DFT results

Compound & Symmetry & System & Method & Result \\
\hline
Ba2VO4 & I4/mmm, No. 139 & - & DFT (PBEsol) & lowest optical phonon at the zone centre (negative if imaginary) 101.0 cm⁻¹ \\
CdAg3 & P-6m2 & - & DFT (LDA) & density of states within about 0.2 eV of the Fermi level 0.281 states/eV per atom \\
Ba3LaO4 & C2/m, No. 12 & -4.5% biaxial strain in the (001) plane & WC & density of states within about 0.2 eV of the Fermi level 0.207 states/eV per atom; energy relative to the unstrained cell 47.09 meV/atom; mean in-plane stress, positive in tension -9.087 GPa \\
InGa2NAs2 & Imm2, No. 44 & - & TASK & density of states within about 0.2 eV of the Fermi level 0.027 states/eV per atom \\